Simulation summary

compound & symmetry & case & functional & result \\
\hline
RbMg$_{4}$PbBi$_{2}$ & P4/mmm & element: Rb & PET-MAD, harmonic (on a structure that the potential relaxed and DFT didn't) & minimum optical mode frequency at Γ from a machine-learning force field (MLFF, imaginary modes negative) 48 cm-1; MLIP highest zone-center phonon frequency without the non-analytical correction 238 cm-1; phonon ω$_{min}$ over cell-doubling q (ML potential, < 0 if imaginary) 18 cm-1; MLIP minimum phonon frequency ω$_{min}$ (negative if imaginary, otherwise 0) 0 cm-1; upper limit of the phonon spectrum predicted by an ML potential 269 cm-1; mean phonon frequency ⟨ω⟩ (MLIP) 130 cm-1 \\
PbMgSe$_{2}$ & Pmn2$_{1}$ & - & PET-MAD, harmonic (on a structure that the potential relaxed and DFT didn't) & minimum optical mode frequency at Γ from a machine-learning force field (MLFF, imaginary modes negative) 43 cm-1; MLIP highest zone-center phonon frequency without the non-analytical correction 223 cm-1; phonon ω$_{min}$ over cell-doubling q (ML potential, < 0 if imaginary) 32 cm-1; MLIP minimum phonon frequency ω$_{min}$ (negative if imaginary, otherwise 0) 0 cm-1; upper limit of the phonon spectrum predicted by an ML potential 286 cm-1; mean phonon frequency ⟨ω⟩ (MLIP) 121 cm-1 \\
KZrBO$_{4}$ & Pnma & - & a learned potential, harmonic, on a structure that the potential relaxed and DFT didn't & minimum optical mode frequency at Γ from a machine-learning force field (MLFF, imaginary modes negative) 17 cm-1; MLIP highest zone-center phonon frequency without the non-analytical correction 1322 cm-1; phonon ω$_{min}$ over cell-doubling q (ML potential, < 0 if imaginary) 41 cm-1; MLIP minimum phonon frequency ω$_{min}$ (negative if imaginary, otherwise 0) 0 cm-1; upper limit of the phonon spectrum predicted by an ML potential 1393 cm-1; mean phonon frequency ⟨ω⟩ (MLIP) 449 cm-1 \\
KCuCd$_{2}$S$_{3}$ & Ama2 & element: K & a learned potential, harmonic, on a structure that the potential relaxed and DFT didn't & minimum optical mode frequency at Γ from a machine-learning force field (MLFF, imaginary modes negative) 23 cm-1; MLIP highest zone-center phonon frequency without the non-analytical correction 366 cm-1; phonon ω$_{min}$ over cell-doubling q (ML potential, < 0 if imaginary) -16 cm-1; MLIP minimum phonon frequency ω$_{min}$ (negative if imaginary, otherwise 0) -16 cm-1; upper limit of the phonon spectrum predicted by an ML potential 368 cm-1 \\
NaIr2Si2 & I4/mmm & - & a learned potential, harmonic, on a structure that the potential relaxed and DFT didn't & minimum optical mode frequency at Γ from a machine-learning force field (MLFF, imaginary modes negative) 140 cm-1; MLIP highest zone-center phonon frequency without the non-analytical correction 475 cm-1; phonon ω$_{min}$ over cell-doubling q (ML potential, < 0 if imaginary) 59 cm-1; MLIP minimum phonon frequency ω$_{min}$ (negative if imaginary, otherwise 0) 0 cm-1; upper limit of the phonon spectrum predicted by an ML potential 475 cm-1; mean phonon frequency ⟨ω⟩ (MLIP) 238 cm-1 \\
cubic Sc2AgBe & #225 & - & a learned potential, harmonic, on a structure that the potential relaxed and DFT didn't & minimum optical mode frequency at Γ from a machine-learning force field (MLFF, imaginary modes negative) 118 cm-1; MLIP highest zone-center phonon frequency without the non-analytical correction 311 cm-1; phonon ω$_{min}$ over cell-doubling q (ML potential, < 0 if imaginary) 9 cm-1; MLIP minimum phonon frequency ω$_{min}$ (negative if imaginary, otherwise 0) 0 cm-1; upper limit of the phonon spectrum predicted by an ML potential 346 cm-1; mean phonon frequency ⟨ω⟩ (MLIP) 191 cm-1 \\
Pd4Be3Al & P4/mmm & element: Be & a learned potential, harmonic, on a structure that the potential relaxed and DFT didn't & minimum optical mode frequency at Γ from a machine-learning force field (MLFF, imaginary modes negative) 74 cm-1; MLIP highest zone-center phonon frequency without the non-analytical correction 455 cm-1; phonon ω$_{min}$ over cell-doubling q (ML potential, < 0 if imaginary) 42 cm-1; MLIP minimum phonon frequency ω$_{min}$ (negative if imaginary, otherwise 0) 0 cm-1; upper limit of the phonon spectrum predicted by an ML potential 455 cm-1; mean phonon frequency ⟨ω⟩ (MLIP) 250 cm-1 \\
Zr$_{3}$Ru$_{3}$As$_{2}$P & P$\bar{6}$2m & - & a learned potential, harmonic, on a structure that the potential relaxed and DFT didn't & minimum optical mode frequency at Γ from a machine-learning force field (MLFF, imaginary modes negative) 65 cm-1; MLIP highest zone-center phonon frequency without the non-analytical correction 344 cm-1; phonon ω$_{min}$ over cell-doubling q (ML potential, < 0 if imaginary) 52 cm-1; MLIP minimum phonon frequency ω$_{min}$ (negative if imaginary, otherwise 0) 0 cm-1; upper limit of the phonon spectrum predicted by an ML potential 366 cm-1; mean phonon frequency ⟨ω⟩ (MLIP) 191 cm-1 \\
BiB3S6 & P21/c & - & a learned potential, harmonic, on a structure that the potential relaxed and DFT didn't & minimum optical mode frequency at Γ from a machine-learning force field (MLFF, imaginary modes negative) 21 cm-1; MLIP highest zone-center phonon frequency without the non-analytical correction 1007 cm-1; phonon ω$_{min}$ over cell-doubling q (ML potential, < 0 if imaginary) 12 cm-1; MLIP minimum phonon frequency ω$_{min}$ (negative if imaginary, otherwise 0) 0 cm-1; upper limit of the phonon spectrum predicted by an ML potential 1012 cm-1; mean phonon frequency ⟨ω⟩ (MLIP) 364 cm-1 \\
LiBeN & P2$_{1}$/c & - & a learned potential, harmonic, on a structure that the potential relaxed and DFT didn't & minimum optical mode frequency at Γ from a machine-learning force field (MLFF, imaginary modes negative) 287 cm-1; MLIP highest zone-center phonon frequency without the non-analytical correction 1046 cm-1; phonon ω$_{min}$ over cell-doubling q (ML potential, < 0 if imaginary) 160 cm-1; MLIP minimum phonon frequency ω$_{min}$ (negative if imaginary, otherwise 0) 0 cm-1; upper limit of the phonon spectrum predicted by an ML potential 1188 cm-1; mean phonon frequency ⟨ω⟩ (MLIP) 553 cm-1 \\
LaNi$_{2}$Sb$_{2}$ & P4/nmm & element: La & a learned potential, harmonic, on a structure that the potential relaxed and DFT didn't & minimum optical mode frequency at Γ from a machine-learning force field (MLFF, imaginary modes negative) 23 cm-1; MLIP highest zone-center phonon frequency without the non-analytical correction 234 cm-1; phonon ω$_{min}$ over cell-doubling q (ML potential, < 0 if imaginary) -12 cm-1; MLIP minimum phonon frequency ω$_{min}$ (negative if imaginary, otherwise 0) -12 cm-1; upper limit of the phonon spectrum predicted by an ML potential 240 cm-1 \\
Cs$_{2}$PbPdCl$_{6}$ & Fm$\bar{3}$m & element: Cs & PET-OMAD, harmonic (on a structure that the potential relaxed and DFT didn't) & minimum optical mode frequency at Γ from a machine-learning force field (MLFF, imaginary modes negative) 41 cm-1; MLIP highest zone-center phonon frequency without the non-analytical correction 273 cm-1; phonon ω$_{min}$ over cell-doubling q (ML potential, < 0 if imaginary) -18 cm-1; MLIP minimum phonon frequency ω$_{min}$ (negative if imaginary, otherwise 0) -18 cm-1; upper limit of the phonon spectrum predicted by an ML potential 273 cm-1 \\